Within PBEsol, the (110) surface of Au3Cu (P4/mmm) (6.1 Å film) is found to have a density of states within about 0.2 eV of the Fermi level of 0.358 states/eV per atom. Ga₂BAl₃As₆ (P31m, No. 157) was studied in GFN1-xTB (tight binding), where its shear modulus (Hill average) equals 34.80 GPa, its Young's modulus (Hill average) equals 90.00 GPa and its highest zone-centre vibration of the computed cell equals 532.3 cm⁻¹. The (100) surface of B2AlN3 (I-4m2) (4.1 Å film) was studied in PBE, where its ionization energy equals 5.25 eV. Within LDA, the (11-20) surface of anti-CdI2-type Ti2O (P-3m1) (6.0 Å film) (remark: doubtful: it includes the strain energy of another functional's geometry) is found to have a surface energy of 2.50 J/m2. Within r2SCAN, a neutral N interstitial in Ta2NbC3 (P-3m1) (24-atom cell) is found to have a density of states within about 0.4 eV of the Fermi level of 0.299 states/eV per atom. Within PBE, Ta₂VC₃(110) surface (I4/mmm, No. 139) (6.5-Å-thick slab) (remark: doubtful: it includes the strain energy of another functional's geometry) is found to have a surface energy of 1.43 J/m2. Within PBEsol, Ru₂CoNi (Pmmm, No. 47) is found to have a Poisson's ratio (Hill average) of 0.279, a longitudinal speed of sound in a polycrystal of 6.638 km/s, a transverse speed of sound in a polycrystal of 3.676 km/s and an elastic Debye temperature of 534.9 K. Na6PbO5 (I4mm) was studied in PBE0 (remark: doubtful), where its calculated widest gap near the Fermi level equals 3.172 eV. Within PBEsol, YGaAl₂N₄(010) surface (C2/m, No. 12) (4.6-Å-thick slab) is found to have a work function of 4.25 eV. Within PBEsol, La₄Al₃GaO₁₂ (R-3, No. 148) is found to have an energy of mixing from LaGaO3 and LaAlO3 in the R-3c structure of 3.884 meV/atom. A neutral beryllium monovacancy in BeZn₃O₄ (I-42m, No. 121) (relative to the pure elements, supercell of 32 atoms) was studied in PBE (remark: doubtful: it includes the strain energy of another functional's geometry), where its defect formation energy equals 8.64 eV. Within PBEsol, ordered Ta₀.₈Nb₀.₂C (R-3m, No. 166) (remark: doubtful: it includes the strain energy of another functional's geometry) is found to have an energy of formation of -0.66 eV/atom.